Relaxed structures from a DFT study of these cases:
- C on O's site with added H near the interface of amorphous HfO2 on amorphous InGaZn4O7
- C on O's site near the interface of amorphous HfO2 on amorphous InGaZn4O7

They can include metastable forms and reference structures, such as a clean host or a free molecule. Learned potentials proposed many of the starting structures, and made any amorphous part.

A periodic cell (CGa11HHf40In11O156Zn44, charge +3), relaxed in r2SCAN:
264
Lattice="11 0 0 0 11 0 0 0 26.5684" pbc="T T T"
O 4.364 8.597 0.141
O 10.969 7.076 0.509
O 2.939 6.462 0.646
In 1.547 2.453 0.824
O 6.769 8.942 0.906
O 9.755 9.45 0.906
Zn 0.207 10.736 1.05
Zn 7.313 7.079 1.055
O 6.18 5.514 1.317
Zn 5.942 1.749 1.37
Zn 2.841 8.342 1.438
O 1.321 4.413 1.451
In 8.014 10.475 1.542
O 5.177 10.945 1.543
O 1.837 9.912 1.706
Zn 4.434 6.029 1.924
O 10.918 1.526 2.048
Zn 10.21 7.854 2.124
Zn 3.356 0.015 2.196
O 7.834 1.371 2.341
O 2.692 1.837 2.466
Zn 5.534 9.134 2.501
O 5.504 3.142 2.617
O 8.933 4.053 2.675
Zn 6.964 4.332 2.662
O 8.463 7.184 2.724
Ga 9.338 2.29 2.76
O 4.246 7.781 2.885
Zn 1.522 5.136 3.179
O 3.499 5.381 3.568
O 0.155 6.492 3.582
O 7.104 9.912 3.568
Zn 1.063 1.854 3.687
In 3.798 3.202 3.697
O 10.232 9.129 4.035
In 9.091 5.645 4.062
O 4.106 10.541 4.053
Zn 8.168 8.507 4.248
Zn 5.914 0.265 4.334
O 9.987 1.79 4.524
O 1.775 3.504 4.45
O 7.111 4.893 4.604
Ga 3.663 6.999 4.584
O 2.223 8.332 4.642
Zn 10.368 10.912 4.568
Ga 0.443 7.889 4.741
O 5.072 2.035 5.029
O 1.41 0.336 5.107
Ga 2.808 10.011 5.152
Zn 6.375 3.379 5.445
O 8.334 7.188 5.629
O 5.072 7.381 5.727
O 10.089 4.906 5.789
Zn 1.097 4.672 5.907
Zn 9.595 3.034 6.049
Zn 6.548 6.149 6.048
O 2.472 6.056 6.171
O 6.115 10.822 6.353
O 0.197 7.679 6.561
O 9.868 10.8 6.636
Zn 4.597 1.242 6.679
Ga 1.226 1.384 6.671
Zn 5.449 8.99 6.706
O 7.81 2.553 6.757
O 5.312 4.428 6.87
O 3.301 9.514 6.929
O 0.484 3.024 6.955
In 9.448 6.414 7.261
C 10.62 0.455 7.431
Ga 7.212 0.889 7.395
Zn 3.696 5.247 7.437
Zn 2.14 7.677 7.404
O 2.874 1.2 7.511
Zn 10.496 9.117 7.594
O 7.558 5.597 7.903
O 5.693 1.755 8.294
H 10.173 0.597 8.425
In 6.571 3.746 8.424
O 6.357 8.421 8.362
Ga 2.674 10.493 8.496
O 1.173 9.378 8.641
O 10.591 5.446 8.712
O 8.126 0.255 8.791
Zn 0.548 3.775 8.809
O 2.558 4.179 8.832
O 3.416 6.987 8.813
O 9.378 8.247 8.86
Zn 3.177 2.419 9.224
Zn 4.638 8.375 9.448
In 6.749 6.56 9.572
O 4.163 10.244 9.631
In 7.668 9.422 9.818
O 2.14 0.796 9.908
Zn 5.565 0.794 9.991
O 10.651 2.575 10.019
O 5.342 4.973 9.951
Zn 8.414 1.463 10.408
O 7.379 3.183 10.378
In 3.258 5.551 10.392
Ga 10.237 6.009 10.388
In 10.892 8.998 10.438
O 10.188 10.934 10.566
Ga 0.537 1.116 10.656
O 4.295 2.132 10.794
O 8.396 6.193 10.847
O 0.591 7.134 10.933
O 6.017 8.046 10.871
O 6.94 0.071 11.107
Zn 5.6 3.517 11.361
O 8.889 8.913 11.52
Zn 8.332 4.381 11.631
In 3.349 10.871 11.575
O 10.358 4.735 11.735
O 1.566 9.751 11.853
O 2.349 4.499 11.955
Zn 10.561 2.921 12.147
O 3.707 6.888 12.068
Zn 2.059 7.91 12.136
Zn 2.801 2.632 12.339
Zn 9.251 10.668 12.337
O 9.031 1.664 12.393
O 1.009 1.613 12.455
Zn 8.279 7.416 12.56
Ga 5.158 7.938 12.616
O 4.754 9.756 12.657
Zn 6.412 10.823 12.984
Zn 0.373 5.599 13.132
O 5.073 4.021 13.156
O 3.729 1.051 13.273
O 6.558 7.011 13.413
O 8.095 4.134 13.532
Zn 3.371 5.114 13.563
O 1.365 7.133 13.74
Zn 1.006 10.831 13.672
O 6.501 1.638 13.845
O 9.565 6.658 13.86
O 10.183 9.973 13.885
Ga 8.21 2.321 13.986
Zn 6.395 5.097 14.008
O 2.822 3.163 14.337
O 7.199 9.589 14.277
Zn 10.711 8.145 14.389
O 10.812 4.143 14.468
Zn 4.104 10.244 14.626
Hf 4.753 2.272 14.671
O 4.541 8.165 14.679
O 2.211 9.696 14.779
Hf 1.109 2.752 15.146
O 9.327 1.526 15.23
Hf 9.21 5.234 15.318
O 1.035 0.84 15.427
O 3.035 5.728 15.396
Hf 2.595 7.708 15.388
Hf 8.759 10.309 15.432
Hf 6.526 7.857 15.539
O 7.243 5.896 15.616
O 4.697 0.667 15.95
O 5.038 3.78 16.009
O 0.668 7.925 16.129
O 8.492 8.337 16.122
O 8.129 3.706 16.159
O 7.497 0.458 16.533
O 10.299 9.99 16.657
O 1.776 3.393 16.849
Hf 1.342 10.268 16.828
O 9.797 5.991 17.042
O 5.311 6.566 16.983
O 5.873 9.113 17.004
O 2.946 8.821 17.096
Hf 8.69 2.056 17.249
Hf 3.361 4.731 17.164
Hf 6.572 4.714 17.371
Hf 10.175 7.969 17.515
Hf 5.796 0.095 17.654
O 1.87 0.758 17.999
O 10.206 3.502 18.023
Hf 4.459 7.947 18.179
O 10.108 1.021 18.327
O 7.202 2.894 18.318
O 2.937 6.312 18.332
O 4.858 4.308 18.488
Hf 0.831 2.32 18.578
O 0.526 9.261 18.601
O 7.667 5.824 18.682
O 8.802 8.664 18.926
O 7.433 0.318 18.992
O 4.684 9.913 18.953
O 5.056 1.52 19.186
O 2.267 3.851 19.216
Hf 9.536 5.116 19.168
O 0.142 6.687 19.183
Hf 9.267 10.621 19.6
O 5.601 7.431 19.821
Hf 4.147 3.273 20.089
Hf 1.743 5.68 20.123
Hf 7.153 2.017 20.316
Hf 7.634 7.709 20.29
O 8.608 3.632 20.367
Hf 1.097 8.889 20.437
O 0.554 2.023 20.538
Hf 4.339 0.014 20.559
O 2.369 10.416 20.582
O 2.662 7.569 20.69
O 10.881 4.67 20.761
O 8.905 1.128 20.874
O 8.905 6.389 20.932
O 10.807 10.378 21.027
O 5.86 3.443 21.107
O 3.31 1.73 21.16
O 3.511 4.987 21.217
O 8.279 9.53 21.273
O 6.123 0.552 21.448
Hf 9.923 2.754 21.607
Hf 4.658 7.364 21.674
Hf 1.559 0.816 21.876
O 4.684 9.447 21.856
O 10.926 7.95 22.015
O 6.674 7.978 22.159
O 1.356 5.88 22.324
Hf 10.144 5.908 22.483
O 7.83 2.552 22.681
O 5.709 5.883 22.655
Hf 6.556 10.032 22.703
O 1.641 3.122 22.9
O 1.514 9.706 22.948
Hf 9.877 9.867 22.856
O 10.8 1.125 22.993
Hf 6.486 4.068 22.985
Hf 2.853 4.573 23.139
O 10.248 3.94 23.238
O 8.227 5.473 23.448
O 3.556 7.33 23.366
Hf 1.522 7.676 23.418
O 4.567 3.458 23.623
O 8.25 10.869 23.562
O 2.462 0.913 23.739
O 8.834 8.237 23.751
Hf 7.076 7.077 24.089
O 5.686 0.592 24.252
O 10.944 6.712 24.445
Hf 0.431 2.48 24.524
O 6.033 8.894 24.504
Hf 7.719 1.493 24.648
O 2.438 5.663 24.825
O 10.734 9.693 24.756
Hf 4.05 1.851 24.855
Zn 9.06 4.163 24.925
Hf 1.813 10.416 24.942
O 7.12 3.554 24.981
O 9.487 2.082 25.161
O 5.58 6.117 25.269
O 2.114 8.418 25.251
O 2.328 2.925 25.509
Hf 3.884 7.154 25.452
Hf 9.854 8.068 25.611
O 10.905 4.118 25.747
O 3.613 0.012 25.816
O 8.187 6.985 25.89
O 0.821 0.853 26.053
Hf 5.518 10.166 26.071
O 7.23 0.41 26.342
Zn 5.853 4.385 26.265
O 5.021 2.611 26.416
Hf 1.092 5.591 26.388

A periodic cell (CGa11HHf40In11O156Zn44, charge +3), relaxed in r2SCAN:
264
Lattice="11 0 0 0 11 0 0 0 26.5684" pbc="T T T"
O 4.357 8.57 0.133
O 10.968 7.093 0.537
O 2.927 6.436 0.627
In 1.582 2.448 0.801
O 9.712 9.473 0.882
O 6.725 8.903 0.958
Zn 0.178 10.737 1.009
Zn 7.304 7.052 1.06
O 1.324 4.403 1.396
O 6.188 5.454 1.359
Zn 2.805 8.301 1.406
Zn 5.894 1.771 1.487
O 5.19 10.943 1.546
O 1.807 9.873 1.632
In 7.956 10.46 1.558
Zn 4.42 5.988 1.893
O 10.951 1.511 1.999
Zn 10.19 7.949 2.124
Zn 3.338 10.953 2.132
O 7.843 1.423 2.198
O 2.67 1.762 2.447
O 9.004 4.09 2.545
Zn 5.488 9.113 2.539
Ga 9.373 2.304 2.596
Zn 7.048 4.279 2.641
O 8.456 7.187 2.705
O 5.588 3.096 2.895
O 4.196 7.732 2.86
Zn 1.518 5.12 3.119
O 3.498 5.301 3.514
O 0.191 6.486 3.615
O 7.042 9.92 3.614
Zn 0.992 1.708 3.735
In 3.695 3.118 3.695
In 9.206 5.662 3.971
O 10.215 9.142 3.952
O 4.02 10.433 4.011
O 1.671 3.442 4.337
Zn 8.149 8.517 4.281
O 9.851 1.847 4.418
Zn 5.767 0.137 4.503
Ga 3.655 6.925 4.543
O 7.432 4.534 4.739
Ga 0.404 7.946 4.735
O 2.215 8.283 4.741
Zn 9.976 10.929 4.682
O 4.829 1.898 5.104
O 1.248 0.238 5.168
Ga 2.746 10.013 5.186
Zn 6.092 3.289 5.26
Zn 8.855 3.168 5.491
O 8.401 7.057 5.528
O 5.123 7.298 5.634
Zn 1.102 4.568 5.791
O 10.129 4.701 5.777
O 2.456 5.929 6.025
Zn 6.618 6.052 6.001
O 8.876 10.504 6.201
O 5.992 10.791 6.525
O 0.136 7.789 6.578
O 5.334 4.476 6.721
Zn 5.307 8.896 6.725
O 7.632 2.348 6.773
H 10.699 2.934 6.768
Ga 1.127 0.979 6.906
Zn 4.776 1.345 6.926
O 3.269 9.449 6.953
Ga 7.631 0.485 7.137
O 0.613 2.783 7.05
Zn 2.099 7.599 7.136
In 9.566 6.273 7.193
Zn 9.819 9.252 7.275
Zn 3.715 5.239 7.375
O 2.899 1.131 7.459
O 7.633 5.537 7.807
C 0.387 10.367 7.999
In 6.638 3.747 8.281
O 6.156 8.404 8.4
O 3.257 6.862 8.541
Ga 3.087 10.624 8.546
O 5.349 2.099 8.612
O 9.042 7.935 8.562
O 10.665 5.306 8.722
O 1.292 9.819 8.697
Zn 0.689 3.675 8.942
O 2.601 4.16 8.857
O 7.93 0.247 8.963
Zn 3.519 2.524 9.299
In 7.008 6.751 9.416
Zn 4.408 8.073 9.55
O 4.361 10.021 9.687
O 5.451 5.212 9.878
O 2.596 0.912 10.041
Zn 9.088 1.53 9.968
O 10.951 2.27 10.016
In 6.728 9.787 10.004
O 7.688 3.105 10.146
In 10.025 8.988 10.051
In 3.109 5.64 10.307
Ga 10.282 6.011 10.356
Zn 6.147 1.873 10.462
O 10.371 10.902 10.644
O 0.287 7.511 10.704
Ga 0.991 0.746 10.925
O 8.456 6.213 10.861
O 6.022 7.962 10.957
O 4.38 2.691 11.091
O 3.477 7.501 11.284
O 6.141 0.242 11.389
O 8.414 9.22 11.398
Zn 5.381 4.282 11.507
Zn 8.387 4.335 11.547
O 10.514 4.708 11.637
In 3.904 10.934 11.614
Zn 1.768 8.257 11.853
O 1.823 10.213 11.918
Zn 10.62 2.845 11.965
O 2.464 4.777 12.118
O 9.03 1.71 12.345
Zn 9.247 10.765 12.324
Zn 2.884 2.764 12.377
Zn 8.128 7.567 12.452
O 1.119 1.788 12.579
Ga 4.952 7.856 12.579
Zn 0.717 5.454 13.01
O 4.788 9.645 13.116
Zn 6.423 10.862 13.291
O 3.907 1.131 13.364
O 5.211 4.221 13.368
O 1.237 7.274 13.444
O 8.2 4.204 13.463
O 6.523 7.219 13.513
Zn 1.108 10.851 13.711
O 9.335 6.756 13.835
O 10.248 10.032 13.816
Zn 3.514 5.211 13.907
O 6.621 1.721 14.02
Ga 8.324 2.41 13.982
Zn 6.602 5.309 14.015
O 3.983 7.119 13.999
Zn 10.603 8.135 14.189
O 7.447 9.651 14.344
O 2.913 3.257 14.352
O 10.935 4.258 14.464
Hf 4.865 2.424 14.73
Zn 3.953 10.575 14.706
O 2.274 9.682 14.83
Hf 1.165 2.755 15.082
O 9.469 1.582 15.219
Hf 2.41 7.602 15.221
Hf 9.317 5.311 15.278
O 1.16 0.842 15.447
Hf 8.969 10.426 15.48
Hf 6.802 7.959 15.554
O 2.651 5.669 15.732
O 7.356 5.959 15.684
O 0.509 7.74 15.922
O 4.719 0.847 16.042
O 8.183 3.747 16.082
O 4.973 3.892 16.126
O 8.59 8.418 16.247
O 7.62 0.481 16.582
O 10.482 9.96 16.671
O 5.773 9.207 16.761
O 1.756 3.265 16.862
O 5.411 6.636 16.95
Hf 1.484 10.243 16.853
O 2.954 8.65 16.952
O 9.798 5.963 17.099
Hf 8.746 2.159 17.235
Hf 3.27 4.68 17.34
Hf 6.571 4.777 17.378
Hf 10.304 7.913 17.543
Hf 5.841 0.123 17.631
O 1.938 0.707 18.061
O 10.217 3.493 18.067
Hf 4.46 7.92 18.099
O 10.103 0.99 18.308
O 7.23 2.913 18.294
O 3.016 6.322 18.543
O 0.777 9.095 18.535
Hf 0.836 2.256 18.571
O 4.907 4.367 18.582
O 7.667 5.863 18.736
O 4.685 9.914 18.862
O 7.381 0.268 19.045
O 8.912 8.63 18.958
O 5.087 1.533 19.188
O 2.283 3.847 19.2
Hf 9.542 5.115 19.2
O 0.163 6.638 19.214
Hf 9.215 10.619 19.61
O 5.599 7.463 19.802
Hf 4.181 3.266 20.123
Hf 1.742 5.651 20.216
Hf 7.152 2.012 20.323
Hf 7.649 7.668 20.265
O 8.606 3.617 20.383
O 0.562 1.99 20.532
Hf 1.11 8.875 20.453
Hf 4.357 10.989 20.52
O 2.393 10.389 20.615
O 10.879 4.639 20.79
O 8.903 1.127 20.878
O 2.587 7.528 20.916
O 8.907 6.362 20.974
O 10.788 10.331 20.979
O 3.331 1.704 21.143
O 5.875 3.421 21.147
O 3.489 4.909 21.296
O 8.254 9.515 21.259
O 6.113 0.548 21.461
Hf 9.941 2.743 21.606
Hf 4.685 7.323 21.669
O 4.721 9.413 21.8
Hf 1.59 0.814 21.9
O 10.939 7.895 22.015
O 6.696 7.932 22.152
O 1.339 5.78 22.394
Hf 10.13 5.897 22.541
O 7.839 2.528 22.705
O 5.73 5.85 22.667
Hf 6.58 9.991 22.663
O 1.6 2.992 22.867
O 1.437 9.689 22.945
Hf 9.922 9.826 22.857
O 10.807 1.071 23.005
Hf 6.491 4.032 23.027
Hf 2.811 4.443 23.196
O 10.237 3.905 23.256
O 3.63 7.369 23.393
Hf 1.587 7.63 23.366
O 8.227 5.429 23.509
O 8.268 10.825 23.539
O 2.577 0.818 23.719
O 4.569 3.418 23.66
O 8.875 8.178 23.73
Hf 7.084 7.063 24.095
O 5.684 0.599 24.287
Hf 0.38 2.453 24.54
O 10.981 6.707 24.471
O 6.06 8.885 24.493
Hf 7.726 1.424 24.644
O 2.454 5.653 24.808
O 10.718 9.709 24.786
Hf 4.07 1.806 24.904
Hf 1.817 10.386 24.936
O 7.096 3.484 25.018
Zn 9.034 4.122 24.959
O 9.473 2.055 25.211
O 2.117 8.393 25.22
O 5.604 6.088 25.296
O 2.316 2.928 25.433
Hf 3.901 7.127 25.447
Hf 9.864 8.069 25.62
O 10.889 4.118 25.744
O 8.183 7.008 25.901
O 3.607 10.997 25.87
O 0.843 0.858 26.026
Hf 5.523 10.134 26.079
O 7.264 0.293 26.292
Zn 5.845 4.352 26.275
Hf 1.071 5.613 26.352
O 4.959 2.614 26.537

A periodic cell (CGa11HHf40In11O156Zn44, charge +4, net moment 1 μB), relaxed in r2SCAN:
264
Lattice="11 0 0 0 11 0 0 0 26.5684" pbc="T T T"
O 4.359 8.557 0.13
O 10.961 7.083 0.537
O 2.93 6.42 0.636
In 1.611 2.434 0.793
O 9.721 9.472 0.869
O 6.731 8.897 0.96
Zn 0.194 10.732 1.019
Zn 7.312 7.046 1.078
O 1.327 4.385 1.394
O 6.206 5.441 1.355
Zn 2.83 8.292 1.434
Zn 5.903 1.764 1.47
O 5.202 10.939 1.529
O 1.829 9.87 1.623
In 7.965 10.458 1.551
Zn 4.443 5.979 1.904
O 10.971 1.509 1.993
Zn 10.206 7.958 2.129
Zn 3.355 10.956 2.13
O 7.863 1.425 2.168
O 2.692 1.764 2.445
O 9.014 4.086 2.549
Ga 9.39 2.301 2.591
Zn 5.509 9.12 2.562
Zn 7.055 4.263 2.661
O 8.473 7.193 2.706
O 5.584 3.09 2.85
O 4.227 7.726 2.863
Zn 1.544 5.118 3.109
O 3.517 5.305 3.53
O 0.221 6.482 3.615
O 7.064 9.936 3.612
Zn 1.012 1.719 3.727
In 3.726 3.117 3.703
O 10.254 9.146 3.929
In 9.232 5.662 3.96
O 4.059 10.441 4.001
O 1.702 3.449 4.339
Zn 8.175 8.535 4.288
O 9.871 1.843 4.416
Zn 5.794 0.167 4.507
Ga 3.703 6.918 4.564
O 7.448 4.538 4.744
Ga 0.433 7.952 4.726
O 2.249 8.27 4.722
Zn 9.995 10.925 4.673
O 1.287 0.231 5.138
O 4.863 1.93 5.123
Ga 2.776 10.001 5.159
Zn 6.106 3.329 5.351
Zn 8.874 3.174 5.488
O 8.462 7.069 5.516
O 5.179 7.327 5.629
Zn 1.189 4.617 5.779
O 10.197 4.685 5.757
Zn 6.669 6.078 6.013
O 2.549 5.944 6.102
O 8.865 10.463 6.164
O 5.996 10.811 6.526
H 10.803 2.971 6.62
O 0.179 7.797 6.571
Zn 5.345 8.915 6.728
O 7.643 2.353 6.766
O 5.353 4.539 6.775
Ga 1.171 0.963 6.871
O 3.276 9.434 6.938
Zn 4.801 1.372 6.952
O 0.662 2.762 7.019
Ga 7.653 0.486 7.105
Zn 2.147 7.634 7.129
In 9.654 6.27 7.156
Zn 9.819 9.272 7.304
O 2.925 1.117 7.472
Zn 3.751 5.268 7.55
O 7.745 5.545 7.76
C 0.399 10.378 7.961
In 6.682 3.791 8.311
O 6.231 8.425 8.378
Ga 3.099 10.591 8.527
O 5.343 2.15 8.633
O 9.195 7.904 8.623
O 10.748 5.28 8.703
O 3.177 6.923 8.685
O 1.275 9.829 8.705
O 7.994 0.204 8.913
Zn 0.681 3.585 8.888
O 2.556 4.229 8.964
Zn 3.522 2.588 9.312
In 7.114 6.79 9.36
Zn 4.466 7.985 9.669
O 4.326 9.949 9.687
O 5.709 5.206 9.767
Zn 9.089 1.489 9.927
O 2.608 0.934 10.048
O 10.956 2.213 10.01
In 6.787 9.796 9.979
O 7.761 3.058 10.119
In 10.229 8.868 10.13
Ga 10.269 5.912 10.326
In 2.474 5.865 10.381
Zn 6.13 1.987 10.504
O 10.421 10.823 10.645
O 0.527 7.278 10.729
O 8.5 6.209 10.846
Ga 0.998 0.732 10.919
O 6.044 8.003 10.93
O 4.356 2.78 11.105
O 6.184 0.289 11.313
Zn 5.174 4.511 11.393
O 8.527 9.135 11.39
Zn 8.331 4.312 11.51
O 3.542 7.379 11.539
In 3.92 10.994 11.534
O 10.447 4.652 11.649
Zn 10.599 2.806 11.944
O 1.818 10.218 11.949
Zn 1.9 8.32 12.068
O 2.25 4.808 12.183
O 9.022 1.649 12.319
Zn 9.277 10.717 12.302
Zn 2.841 2.78 12.359
Zn 8.231 7.5 12.44
O 1.086 1.761 12.607
Ga 5.059 7.914 12.636
O 4.768 9.719 12.976
Zn 0.484 5.555 13.093
Zn 6.395 10.924 13.216
O 3.886 1.153 13.315
O 5.015 4.383 13.281
O 8.147 4.187 13.44
O 6.607 7.124 13.4
O 1.355 7.292 13.613
O 9.548 6.683 13.749
Zn 1.067 10.876 13.732
O 6.56 1.786 13.94
Ga 8.296 2.379 13.911
Zn 3.308 5.148 13.887
O 10.192 10.022 13.889
Zn 6.529 5.228 13.976
Zn 10.634 8.155 14.316
O 7.234 9.642 14.347
O 2.843 3.201 14.358
O 10.854 4.216 14.5
O 4.435 7.675 14.532
Zn 3.982 10.566 14.629
Hf 4.808 2.412 14.712
O 2.276 9.761 14.861
Hf 1.082 2.717 15.07
O 9.38 1.585 15.195
Hf 9.243 5.286 15.251
Hf 2.56 7.728 15.317
O 1.008 0.821 15.51
Hf 6.541 7.883 15.499
Hf 8.78 10.347 15.45
O 2.699 5.735 15.629
O 7.285 5.956 15.629
O 4.699 0.844 16.008
O 8.133 3.759 16.112
O 4.958 3.913 16.071
O 0.547 8.143 16.061
O 8.556 8.369 16.112
O 7.509 0.504 16.514
O 1.734 3.304 16.822
O 5.772 9.178 16.86
O 10.218 10.141 16.917
Hf 1.36 10.223 16.874
O 9.852 5.94 17.013
O 5.377 6.613 17.008
O 2.923 8.734 17.073
Hf 8.677 2.127 17.178
Hf 3.27 4.704 17.297
Hf 6.549 4.768 17.367
Hf 5.791 0.119 17.643
Hf 10.216 7.873 17.581
O 1.935 0.679 18.064
O 10.175 3.378 18.099
O 10.132 0.922 18.219
Hf 4.457 7.94 18.166
O 7.206 2.909 18.288
Hf 0.91 2.276 18.547
O 4.874 4.342 18.54
O 2.97 6.314 18.486
O 0.634 9.111 18.607
O 7.683 5.842 18.699
O 8.806 8.57 18.918
O 4.691 9.908 18.927
O 7.405 0.269 18.975
O 5.079 1.52 19.189
O 2.281 3.841 19.169
Hf 9.521 5.062 19.215
O 0.113 6.582 19.173
Hf 9.197 10.529 19.599
O 5.578 7.413 19.826
Hf 4.179 3.27 20.119
Hf 1.725 5.647 20.203
Hf 7.151 1.997 20.3
Hf 7.617 7.626 20.284
O 8.588 3.624 20.394
O 0.557 1.979 20.491
Hf 1.117 8.897 20.496
Hf 4.354 -0.001 20.555
O 2.386 10.41 20.625
O 8.935 1.137 20.761
O 10.879 4.614 20.783
O 2.599 7.515 20.857
O 8.899 6.331 20.966
O 10.757 10.327 20.993
O 3.325 1.724 21.14
O 5.882 3.423 21.118
O 8.235 9.495 21.216
O 3.466 4.895 21.279
O 6.136 0.533 21.441
Hf 9.942 2.731 21.599
Hf 4.668 7.321 21.699
O 4.707 9.414 21.827
Hf 1.577 0.836 21.899
O 10.935 7.878 22.009
O 6.686 7.925 22.164
O 1.334 5.776 22.382
Hf 10.118 5.883 22.549
O 7.846 2.502 22.666
O 5.718 5.835 22.662
Hf 6.569 9.983 22.679
O 1.585 2.982 22.851
O 1.425 9.665 22.935
Hf 9.928 9.805 22.874
O 10.792 1.082 22.986
Hf 6.497 4.02 23.006
O 10.227 3.9 23.249
Hf 2.8 4.431 23.195
O 3.601 7.349 23.399
Hf 1.56 7.609 23.397
O 8.218 5.422 23.502
O 8.275 10.822 23.506
O 4.566 3.405 23.628
O 2.578 0.801 23.702
O 8.868 8.174 23.731
Hf 7.077 7.051 24.111
O 5.692 0.577 24.253
Hf 0.375 2.445 24.544
O 10.958 6.694 24.471
O 6.062 8.872 24.494
Hf 7.728 1.409 24.634
O 2.431 5.642 24.806
O 10.723 9.697 24.783
Hf 4.081 1.795 24.882
Hf 1.827 10.377 24.936
O 7.097 3.468 24.99
Zn 9.031 4.112 24.96
O 9.472 2.043 25.204
O 2.108 8.382 25.232
O 5.594 6.074 25.293
O 2.324 2.917 25.411
Hf 3.889 7.109 25.461
Hf 9.853 8.066 25.637
O 10.887 4.108 25.738
O 8.178 6.997 25.903
O 3.616 10.988 25.852
O 0.85 0.849 26.015
Hf 5.526 10.118 26.086
O 7.276 0.271 26.268
Zn 5.859 4.34 26.275
Hf 1.066 5.6 26.366
O 4.976 2.596 26.502
